Calculated properties

the reaction cyclo[CCCH2CHCCHCHCH]* + O* → cyclo[CCCHCHCCHCHCH]* + OH* on Rh(100); harmonic transition-state theory on r²SCAN+rVV10//rev-vdW-DF2 (remark: the same calculation in rev-vdW-DF2 missed its lab check on barriers); log₁₀(k_1/s⁻¹), forward step, per site with θ = 1 for each adsorbed reactant, T = 200 °C 0.7; log₁₀(k_1/s⁻¹), forward step, per site with θ = 1 for each adsorbed reactant, T = 300 °C 2.8; log₁₀(k_1/s⁻¹), forward step, per site with θ = 1 for each adsorbed reactant, T = 400 °C 4.2; 300 °C reverse rate constant per site at unit coverages, log10(k/s⁻¹) 3.1
second intermediate in the aqueous cleavage of the Si-Sb bond of Si(OH)3-SbH2 (a cluster model of antimony-doped silicon) by HF2⁻, 3 further explicit waters, etchant at 1 mol/L, associative path; at this point: with the bond broken and a new group on the center; B3LYP-D4/C-PCM; Si–Sb distance to the leaving group 4.643 Å; d(Si–F) of the new bond 1.610 Å; angle between the newly bound group and the leaving group at the reaction center 103 degrees
Ir(EtCp)(cod) adsorbed on Ir(211) precovered with 7.7 NH per nm², 1.82 nm² cell, cod: 1,5-cyclooctadiene; rev-vdW-DF2 (remark: this method missed its lab check on clean surfaces; an adsorbed state may be short-lived); binding energy to the surface (negative if bound) -1.07 eV
gas-phase ligand exchange TiH(N(CH3)2)2Cl + SiH4 → TiH2(N(CH3)2)2 + SiH3Cl; ωB97M-V//ωB97X-D3(BJ); Eckart-barrier tunneling enhancement factor at the highest saddle point at 100 °C 1; Eckart-barrier tunneling enhancement factor at the highest saddle point at 200 °C 1; Eckart-barrier tunneling enhancement factor at the highest saddle point at 300 °C 1; Eckart-barrier tunneling enhancement factor at the highest saddle point at 400 °C 1
gaseous SiH(NCO), name: hydrido(isocyanato)silicon; binary-encounter-Bethe (BEB) theory on G0W0 levels//ωB97X-D3(BJ) (remark: not checked against measurements); total ionization cross section at an incident electron energy of 10 eV 0.134 Å²; total ionization cross section at an incident electron energy of 12 eV 0.530 Å²; total ionization cross section at an incident electron energy of 15 eV 1.44 Å²; total ionization cross section at an incident electron energy of 20 eV 3.21 Å²; total ionization cross section at an incident electron energy of 30 eV 5.82 Å²; total ionization cross section at an incident electron energy of 50 eV 7.93 Å²
Si, tellurium at a substitutional site neighboring gold at a substitutional site, charge 0, spin 1/2, about Cs symmetry, nucleus: Si with 4 Si at 2.36 to 2.37 Å, 5.9 Å from the atom with the most spin, mean of 2 alike; DD-PBE0 on HSE06 geometries (remark: the isotropic part lacks core polarization); A_iso(²⁹Si) -28.6 MHz; anisotropic ²⁹Si hyperfine constant b (A∥ = a + 2b) -4.32 MHz
TiO2(001) (anatase, hydroxylated, terminal OH at 4.7 nm⁻²), C atom (bonded to H and 2 C; one of 4 alike) of intact adsorbed benzotriazole, adsorbate coverage of 0.78 per nm²; r²SCAN ΔSCF on r²SCAN+rVV10 geometries (remark: not checked against measurements; the real surface's full reconstruction is left out); core-level C 1s binding-energy shift (relative to C bonded to H and 2 C in gaseous benzotriazole, a mean over 4 such atoms) -0.07 eV; initial-state part of the C 1s shift (relative to C bonded to H and 2 C in gaseous benzotriazole, a mean over 4 such atoms) 0.92 eV; final-state (screening) part of the C 1s shift (relative to C bonded to H and 2 C in gaseous benzotriazole, a mean over 4 such atoms) -0.99 eV
amorphous In-Zn oxide (In:Zn = 2:1), In atom (neighbours O at 2.12, 2.16, 2.16 and 2.20 Å; H at 1.82 Å; nearest metal In at 3.24 Å; 1.82 Å from the defect) at an O vacancy holding two H (charge 0; as two H on metals; the missing O was bonded to 4 In; nearest metals In at 1.7 Å, In at 2.4 Å, In at 2.4 Å, In at 2.8 Å and Zn at 3.7 Å); HSE06 on r²SCAN geometries (remark: such values missed their lab check, which had only other elements; a learned potential made the glass; includes a lasting rearrangement of the glass); C_Q(¹¹⁵In) 204 MHz; asymmetry parameter of the nuclear quadrupole interaction 0.66
bare C54-TiSi2(001), surface Ti atom (bonded to 8 Si, and to C of the adsorbate; 0.1 Å below the adsorbate-free surface's top heavy atom) beside intact adsorbed CH2, coverage 0.64 per nm²; r²SCAN on r²SCAN+rVV10 geometries (remark: the thin slab distorts; the surface is metastable, as it has a lower form); Bader charge on Ti in the ground state 1.21 e; final-state Bader charge of Ti, including the core-hole charge 0.81 e
sapphire (Al2O3), aluminum-site germanium neighboring oxygen-site fluorine, charge -1, spin 1/2, about C1 symmetry, nucleus: Al with 6 O at 1.87 to 2.03 Å, 3.03 Å from the atom with the most spin; HSE06 hybrid DFT (remark: this charge is never the stable one); e²qQ/h of ²⁷Al 3.26 MHz; nuclear quadrupole coupling asymmetry η 0.18; Voronoi atomic spin population ρ 0.045 electrons; local s-channel spin population (PAW-sphere projection) 0.002 electrons; p contribution to the site's PAW-sphere spin magnetisation 0.004 electrons; d contribution to the site's PAW-sphere spin magnetisation 0.004 electrons
an O dangling bond (backed by two Hf) with added H near the interface of amorphous HfO2 on monolayer MoS2, 1.5 Å into the amorphous HfO2 from interface 2; HISS (remark: one site in one model; a lower structure may be missing; not checked against measurements); passivation energy with atoms taken from or released to H2 molecules, E_F at mid-gap of 1L MoS2 (negative exothermic) -2.43 eV
antipolar Pbca HfO2 (010) slab in vacuum (6 cation layers), both surfaces with 2 × (2 F in place of one O) per 50 Å² cell each, indexed to a 10.0 Å × 5.2 Å × 5.0 Å cell; r²SCAN+rVV10 (remark: not checked against measurements); percent change in the distance between cation planes 1 and 2 with respect to the bulk (counting inward from each surface and averaging the two) -1.1 %; percent change in the distance between cation planes 2 and 3 with respect to the bulk (counting inward from each surface and averaging the two) 0.3 %; percent change in the distance between cation planes 3 and 4 with respect to the bulk (counting inward from each surface and averaging the two) -0.2 %
SiH2I2(a) → SiHI2(a) + H(a) on Si-terminated t-MoSi2(112) predosed to a coverage of 6.5 Br atoms/nm², supercell area of 1.24 nm²; harmonic transition-state theory on rev-vdW-DF2 (remark: this method missed its lab check on clean surfaces' barriers; the layer has a lower arrangement that the search missed; the surface itself rearranges; the layer rearranges into a higher form than its reference, and a lower one may exist); log₁₀ of the reaction probability per gas-surface collision at 300 °C, without blocking by the layer -13.5
Si30C10O55H30 model of organosilicate glass (SiCOH) with a methyl-to-silicon ratio of 1:3, reaction Si-CH3 + CH3OH → Si-OCH3 + CH4 of one molecule with one Si-CH3 bond, average of 3 typical bonds; PBE0-D3(BJ) on r²SCAN+rVV10 geometries (remark: the same calculation in r2SCAN+rVV10 missed its lab check on reaction energies; the glass is a bond-switching model); reaction energy E_rxn (w.r.t. the isolated molecule and bare glass, by-product outgassed, negative if downhill) -1.15 eV
the reaction Mo((CH3)3CN)2(N(CH3)2)2* → Mo(CH3C(CH2)(CH3)N)((CH3)3CN)(N(CH3)2)2* + H* on Mo(110) precovered with 14.3 Al per nm², 1.75 nm² cell; harmonic transition-state theory on RPBE//rev-vdW-DF2 (remark: may be too fast, as any rise to the separated fragments isn't counted; the reactant is unbound in this method, so this means little); log10(k_f/s⁻¹) at 200 °C -0.1; log10(k_f/s⁻¹) at 300 °C 2.1; log10(k_f/s⁻¹) at 400 °C 3.7
Al/Nb(100) (single adatom); RPBE (remark: the same calculation in r2SCAN+rVV10 missed its lab check on metal adatoms); E_ads (vs. isolated atom, negative = bound) -3.843 eV
the reaction CN* → C* + N* on Al-terminated D023-ZrAl3(110); optB88-vdW//rev-vdW-DF2 (remark: not checked against measurements); ΔE_rxn (species adsorbed separately) -0.64 eV
H-decorated V_O near the interface of Al-doped HfO2/SiO2 on Si(001), 0.5 Å into the amorphous SiO2 from interface 2, the first interface of SiO2 with HfO2; TASK (remark: one site in one model; one charge is only metastable; includes a wider rearrangement of the stack; the same calculation in HSE06 missed its lab check); E(+1/0) − E_V, with E_V of Si 1.60 eV
Ti2CN [I41/amd], vacancy-mediated migration of antimony, ordered compound, not a random alloy, X_Ti–V_Ti pair (X = migrating atom); RPBE on r²SCAN geometries (remark: not checked against measurements; activation energies built on it missed their lab check); barrier to long-range 3D migration 4.13 eV; maximum saddle-point energy of the dopant-moving jumps, with the lowest dopant–vacancy pair as zero 2.50 eV
hydroxylated wurtzite-phase ZnO(10-10) carrying 3.0 terminal and 3.0 bridging OH with 3.0 co-adsorbed H2O per nm², S atom (in C2H5S; bonded to C, and to Zn of the surface; accepting 2 H bonds from O) of reacted EtSH (split into C2H5S (on Zn) and H2O (with OH from the slab, with no bond to the surface)), adsorbate coverage of 0.75 per nm²; r²SCAN ΔSCF on r²SCAN+rVV10 geometries (remark: its lab check passed, but had no case like this; other products may be lower); S 2p3/2 BE (vs. E_vac of the adsorbate-free surface, one-point calibration to experiment) 166.19 eV
non-polar Pbcn phase of Hf0.5Zr0.5O2 with 6.25% of the cations replaced by Y and 6.25% by Ta, ε_xx = ε_yy = 0% referred to the polar phase's (001) plane, this phase's own lowest-energy orientation, one SQS realization, Hf14Zr14Y2Ta2O64; r²SCAN+rVV10; V per cation 37.26 Å³; mean of the two in-plane normal stresses (positive in tension) 4.6 GPa
P on Si's site with added H near the interface of nitrided SiO2 on the polar faces of 4H-SiC, 5.8 Å into the 4H-SiC from interface 1, the Si face, (0001), of 4H-SiC against nitrided SiO2; HSE06 hybrid DFT (remark: one site in one model; not checked against measurements); binding energy (positive if bound) relative to interstitial H 4.9 Å into the 4H-SiC, Fermi level at mid-gap of 4H-SiC 0.05 eV; E_b (positive = bound) vs. H_i at 4.9 Å depth in 4H-SiC, E_F = E_CBM of 4H-SiC 0.48 eV
GaAlAs2 (P-4m2) with Se on 6.25% of the As sites (1.4×10²¹ cm⁻³), ordered alloy, periodic array of neutral dopants, at the undoped r2SCAN lattice, no spin-orbit coupling; HSE06 on r²SCAN geometries (remark: this method missed its lab check); calculated bandgap shift upon doping, measured between the host-like band edges 0.003 eV
AlN(0001), with three F for every four top Al atoms, Cl atom (bonded to Mo; one of 2 alike) of intact adsorbed MoO2Cl2, coverage 1.00 per nm²; PBEsol ΔSCF on r²SCAN+rVV10 geometries (remark: its lab check passed, but had no case like this; the slab has an unscreened polarization field; the slab's own field lowers the top's lines by roughly 0.55 eV against the substrate's; a bond of the surface opens; less sure, as electrons probably drifted into a level that the hole pulls down); Cl 2p3/2 BE (vs. E_vac of the adsorbate-free surface, one-point calibration to experiment) 205.87 eV
Nb on Mo's site beside C on S's site in free-standing monolayer 2H-MoS2; rev-vdW-DF2 (remark: not checked against measurements); formation energy when neutral (from bcc Nb, graphite, bcc Mo and α-S) 3.50 eV
cubic In2O3, indium-site sodium, In sublattice position coordinated by 6 O atoms, mean separation 2.18 Å, total spin magnetization 1 μB (charge state -1), 0 μB (charge state -2); r2SCAN meta-GGA (remark: one charge is never the lowest (negative U)); mass-weighted displacement ΔQ between charge states -1 and -2 0.96 amu^½ Å; largest shift in atomic position between the relaxed -1 and -2 charge states 0.04 Å
wurtzite BeO, beryllium-site erbium, chemical potentials referenced to the elemental phases; rev-vdW-DF2 with HSE06 band edges (remark: the guest's 4f shell is frozen; not checked against measurements); formation energy for E_F in the middle of the band gap 4.03 eV; equilibrium charge state for a mid-gap Fermi level 1 e
TiBr* → Ti* + Br* on Al3Ti(110), Al termination, Al(CH3) precoverage 5.7 nm⁻², supercell area of 1.4 nm²; optB88-vdW//rev-vdW-DF2 (remark: this method puts whole depositions too far uphill; the layer rearranges into a lower form than its reference; an adsorbed state may be short-lived; the layer has a lower arrangement that the search missed; the search may have missed a lower arrangement of the layer); ΔE_rxn (species adsorbed separately) 0.55 eV
cubic Y2O3 [Ia-3], Ca on Y's site next to Zr on Y's site, charge -1, spin 1/2, on the Y site with 6 O at a mean 2.28 Å and the Y site with 6 O at a mean 2.28 Å, about C1 symmetry, nucleus: Ca with 6 O at 2.35 to 2.44 Å, part of the defect, 3.57 Å from the atom with the most spin; r²SCAN on HSE06 geometries; ⁴³Ca nuclear quadrupole coupling constant -4.13 MHz; Voronoi atomic spin population ρ 0.001 electrons
theta-TaN [P-6m2], V migration by the vacancy mechanism, path: the lowest for long-range travel within one plane, on Ta's site, paired with a vacancy of Ta; r2SCAN meta-GGA (remark: not checked against measurements); migration barrier 3.40 eV; migration volume (positive if pressure raises the barrier) 3.3 Å³; strain derivative of the migration barrier for biaxial strain in the (001) plane (tensile positive) -175 meV/%; minimum strain derivative of the migration barrier over orientations, uniaxial stress along [100] (tensile strain positive) -118 meV/%; upper limit over orientations of the slope of hopping barrier versus tensile strain, uniaxial loading along [100] 50 meV/%
ordered Hf0.5Zr0.5O2 [Pc], zirconium-site yttrium neighboring oxygen-site carbon, polar orthorhombic phase, Hf and Zr in alternate (001) planes, charge 0, spin 1/2, on the O site with 2 Hf and 1 Zr at a mean 2.11 Å, about C1 symmetry, nucleus: O with 1 Zr at 2.00 Å, 1 Hf at 2.05 Å and 1 Y at 2.28 Å, 2.81 Å from the atom with the most spin; r²SCAN on HSE06 geometries (remark: this charge is never the stable one; in a test radical the isotropic part was over 25% off the all-electron value); isotropic hyperfine interaction with the oxygen-17 nucleus -7.70 MHz; uniaxial hyperfine constant b of the oxygen-17 nucleus (A∥ = a + 2b) -2.66 MHz
isolated slab with 6 metal-atom layers built from bulk P21/c ZrO2 in the (-111) orientation, H2O-covered faces (2 per face), doped with 2 Gd on Zr sites and 1 O vacancy per 44 Å² cell, dopants at the film center; one-shot HSE06 on r²SCAN+rVV10 orbitals and geometries (remark: not checked against measurements); doping reaction energy (reactant: bixbyite Gd2O3, by-product: monoclinic ZrO2) 0.676 eV per Gd